Simulation summary

Q: What does vdW-DF give for intermetallic Nb5WPtAl in Pmm2 (remark: doubtful: it includes the strain energy of another functional's geometry)?
A: The ΔEf is -0.22 eV/atom.

Q: What does r2SCAN give for intermetallic HfZrAg in I4mm?
A: The ΔEf is -0.11 eV/atom.

Q: What does r2SCAN give for intermetallic LaAu2ZnAl2 in P-3m1?
A: The ΔEf is -0.61 eV/atom.

Q: What does HSE06 give for vanadium phosphide (VP4) in C2/c (remark: doubtful: it includes the strain energy of another functional's geometry)?
A: The ΔEf is -0.41 eV/atom.

Q: What does optB88-vdW give for intermetallic PdZn3 in I4/mmm (remark: doubtful: it includes the strain energy of another functional's geometry)?
A: The ΔEf is -0.32 eV/atom.

Task: estimate the r2SCAN+D3(BJ) result for In2Ga4TeS3Se2 in Cm.
Answer: ΔEf -0.62 eV/atom

Task: estimate the PBEsol result for CsAsH in C2/m.
Answer: ΔEf -0.31 eV/atom

Task: estimate the r2SCAN+D3(BJ) result for ZrSn3TeS7 in Pm (remark: doubtful: it includes the strain energy of another functional's geometry).
Answer: ΔEf -0.81 eV/atom

Task: estimate the SOGGA result for titanium iron arsenide (Ti4Fe2As3) in Amm2 (remark: doubtful: it includes the strain energy of another functional's geometry).
Answer: ΔEf -0.80 eV/atom

Task: estimate the optB86b-vdW result for intermetallic Fe11Co in P-6m2 (remark: doubtful: it includes the strain energy of another functional's geometry).
Answer: ΔEf 0.01 eV/atom

Q: What does optPBE-vdW give for ZrTi2Pd3GeSi2 in Cm (remark: doubtful: it includes the strain energy of another functional's geometry)?
A: The ΔEf is -0.63 eV/atom.

Q: What does HSE06 give for NiSiO3 in C2/c?
A: The ΔEf is -2.33 eV/atom.

Task: estimate the LDA result for scandium copper nickel germanide (Sc2Cu5NiGe) in Cm (remark: doubtful: it includes the strain energy of another functional's geometry).
Answer: ΔEf -0.27 eV/atom

Q: What does r2SCAN+D3(BJ) give for hafnium tantalum titanium selenide (HfTa2TiSe8) in Cm?
A: The ΔEf is -1.16 eV/atom.

Task: estimate the PBEsol result for KClF2 in R-3m.
Answer: ΔEf -1.73 eV/atom

Q: What does HSE06 give for intermetallic Au4Ag5In in C2/m (remark: doubtful: it includes the strain energy of another functional's geometry)?
A: The ΔEf is -0.10 eV/atom.

Task: estimate the r2SCAN result for Cu3SbTe4 in I-42m.
Answer: ΔEf -0.09 eV/atom

Q: What does MACE-MPA-0 (machine-learned potential) give for monoclinic fergusonite LuNbO4?
A: The ΔEf is -3.30 eV/atom.

Q: What does PET-MAD-S 1.6 (machine-learned potential) give for intermetallic CdIrAlSn in Cmc21?
A: The ΔEf is -0.30 eV/atom.

Task: estimate the HSE06 result for In2GaTe2Se in Imm2 (remark: doubtful: it includes the strain energy of another functional's geometry).
Answer: ΔEf -0.34 eV/atom

Q: What does PBEsol+D3 give for SrAsO3 in C2/m (remark: doubtful: it includes the strain energy of another functional's geometry)?
A: The ΔEf is -2.08 eV/atom.

Q: What does OFR2 give for intermetallic La3Pd in Cmcm (remark: doubtful: it includes the strain energy of another functional's geometry)?
A: The ΔEf is -0.40 eV/atom.

Q: What does PBEsol give for lithium tantalum oxide (Li3TaO4) in C2/m?
A: The ΔEf is -2.50 eV/atom.

Q: What does MACE-MPA-0 (machine-learned potential) give for Ca3As2P in P-62m?
A: The ΔEf is -1.10 eV/atom.

Q: What does PET-MAD-S 1.6 (machine-learned potential) give for ordered Sb3Te1.5Se0.5 in Pm?
A: The ΔEf is -0.09 eV/atom.

Task: estimate the HSE06 result for vanadium tungsten aluminum carbide (V3WAl2C2) in P3m1 (remark: doubtful: it includes the strain energy of another functional's geometry).
Answer: ΔEf -0.50 eV/atom

Task: estimate the PBEsol result for ordered Sn0.6Ge0.4 in Imm2.
Answer: ΔEf 0.04 eV/atom

Task: estimate the vdW-DF-C09 result for intermetallic Ti7Co6 in R-3m (remark: doubtful: it includes the strain energy of another functional's geometry).
Answer: ΔEf -0.40 eV/atom

Task: estimate the HSE06 result for Pd5Au3 in Cmmm.
Answer: ΔEf -0.11 eV/atom

Q: What does HSE06 give for In2TeSe in R-3m (remark: doubtful: it includes the strain energy of another functional's geometry)?
A: The ΔEf is -0.39 eV/atom.

Q: What does SOGGA give for intermetallic Cd2Ir2Al3Sn in Cm?
A: The ΔEf is -0.34 eV/atom.

Q: What does PBEsol give for PbCl2F in I4/mmm?
A: The ΔEf is -1.23 eV/atom.